Calculated properties

Within optB88-vdW on rev-vdW-DF2 geometries, an ordered monolayer of the carboxylic acid C13H26O2 (R-COOH → RCOO* + ½ H2, R = dodecyl) on Ta(110) (clean surface) (4.35 molecules per nm², 1 per cell) (remark: not checked against measurements; a carboxylate has bent over, and binds through its carbon too) is found to have a reaction energy per molecule relative to the uncoated surface and gas-phase molecules (negative = favorable) of -4.57 eV. loss of one Br atom from adsorbed AlBrI to the surface, forming AlI* and Br*, on Al-terminated Al3Ti(110) was studied in RPBE//rev-vdW-DF2, where its barrier height from the adsorbed reactant to the transition state equals 0.32 eV. Within RPBE ΔSCF on r²SCAN+rVV10 geometries, a Hf atom (in Cl3Hf; bonded to 3 Cl, and to 3 N of the surface) of the adsorbed product of the step N-H* + HfCl4 → N-HfCl3* + HCl on θ-TaN(0001), with a full layer of NH in the places of the next N (coverage 1.12 per nm²) (remark: not checked against measurements; an idealized termination; the slab is probably too thin, so it may be 0.4 eV off; the product may have lower forms; less sure for a transition metal in a compound) is found to have a ΔBE(Hf 4f7/2) vs. Hf bonded to 4 Cl in gas-phase HfCl4, after adding the work function Φ of the adsorbate-free surface of -5.70 eV. Within ωB97M-V//ωB97X-D3(BJ), the gas-phase dissociative ionization e⁻ + IrCp(CO)(PF3) → IrCp(CO)⁺ + PF3 + 2 e⁻ (remark: not checked against measurements) is found to have a thermochemical onset at 0 K of 9.79 eV. the gas-phase protolysis WOF4 + HCl → WOClF3 + HF was studied in r²SCAN-D4//ωB97X-D3(BJ) (remark: the same calculation in ωB97M-V missed its lab check on activation energies), where its activation enthalpy at 298 K relative to the separated reactants on the singlet surface equals 35.9 kJ mol⁻¹. The reaction Mg(C5H5)2(g) + H* → MgC5H5* + C5H6(g) (exchange with a surface group; the molecule's C atom bonds to the surface group's H atom, and the rest of the molecule stays on the surface) at a surface N atom on AlN (000-1) face covered with adsorbed hydrogen (H on three top atoms in four, 1.00 nm² cell) was studied in transition-state theory on HSE06-D3(BJ)//r²SCAN+rVV10 (remark: not checked against measurements; crowded by its periodic images), where its log10(k/s⁻¹) from an intermediate at 1100 °C equals 7.0, its log10(k/s⁻¹) from an intermediate at 1350 °C equals 7.8 and its log10(k/s⁻¹) from an intermediate at 1600 °C equals 8.5. Within DFT-PBEsol, antipolar Pbca-ZrO2 with 6.25% of the host cations replaced by cerium (clamped to the polar phase's (111) plane at 0% biaxial strain, in its own lowest orientation, one quasi-random Zr30Ce2O64 cell) (remark: not checked against measurements) is found to have a film energy relative to the polar orthorhombic phase (Pca2_1) film of -6.7 meV per formula unit. Within HSE06 on r²SCAN geometries, a Ga atom (neighbours O at 1.78, 1.80, 1.84 and 1.88 Å; nearest metal Ga at 3.01 Å; 2.28 Å from the defect) at an O vacancy (charge +1; the missing O was bonded to 3 Ga; nearest metals Ga at 1.5 Å, Ga at 1.8 Å, Ga at 2.3 Å, Ga at 3.2 Å and Ga at 3.3 Å) in a-Ga2O3 (remark: not checked against measurements; a learned potential made the glass; this method's Ga and In couplings were 30 to 70% too small in two measured radicals; the isotropic part lacks core polarization; this form is never the stable one in HSE06) is found to have a Fermi contact term of the ⁶⁹Ga nucleus of -33.0 MHz, a gallium-69 principal hyperfine value of least magnitude of -32.0 MHz, an intermediate-magnitude principal component of the gallium-69 hyperfine interaction of -33.2 MHz and a ⁶⁹Ga hyperfine principal value (largest in magnitude) of -33.7 MHz.